DFT results

With HISS, we obtain for a (101) film of SrRuGa (about 8 Å thick (on the ordered crystal's own axes), with Ge for the outermost Ga) (remark: doubtful: this k-mesh is coarse for a metal) an electron work function of 3.56 eV. With PET-MAD-S 1.6 (machine-learned potential), we obtain for the Ge_C defect (next to 4 Ta and 2 W) in Ta2W3TiC6 [P4mm, No. 99] (1 in every 24 substituted) a substitutional energy of 4.46 eV. Calculations on Ni2ZrGe2 [P4/nmm, No. 129] with TM yield a density of states N(E) averaged over approximately EF ± 0.2 eV of 0.507 states/eV per atom. With GGA-PBEsol, we obtain for Ba substituting for Lu in scheelite-type LuVO4 [I41/a] (1 in 4) a total spin magnetic moment of the cell of 0.959 Bohr magnetons and a maximum atom-resolved spin moment of 0.120 Bohr magnetons. Calculations on the (11-20) surface of Ag4Cu3Al [R3m] (7.0 Å film) with GGA-PBEsol yield a theoretical bandgap of 0.00 eV. With HISS, we obtain for the (100) surface of CaRuGa2 [Pnma] (11.0 Å film) a density of states N(E) averaged over approximately EF ± 0.2 eV of 0.278 states/eV per atom. Calculations on the Ir_In defect in NaCl-type indium(II) telluride (1 in every 16 substituted) with MS-B86bl yield a density of states N(E) averaged over approximately EF ± 0.4 eV of 0.408 states/eV per atom. With GGA-PBEsol, we obtain for the neutral H_i defect in YZr5N6 [C2/m, No. 12] (36-atom cell, chemical potentials of the pure elements) a ΔEf of 1.24 eV. With DFT-LDA, we obtain for FeRhPdZn [F-43m, No. 216] (remark: doubtful: it includes the strain energy of another functional's geometry) a heat of formation of -0.17 eV/atom. In experiments on undoped Li2O (Fm-3m), the band gap is 8.0 eV (single crystal). With r2SCAN+D3(BJ), we obtain for Au substituting for Li (4-fold site) in Li2O [Pnma] (1 in 32) a theoretical largest Eg near the Fermi energy of 4.842 eV and a theoretical HOMO-LUMO gap of 4.842 eV. Calculations on the neutral Fe_Mn defect in Ti3MnFe2 [P4/mmm, No. 123] (24-atom cell, chemical potentials of the pure elements) with GGA-PBEsol yield a ΔEf of -0.43 eV. With HSE, we obtain for In3BAs2Sb2 [P1, No. 1] a theoretical largest Eg near the Fermi energy of 0.216 eV and a theoretical HOMO-LUMO gap of 0.216 eV.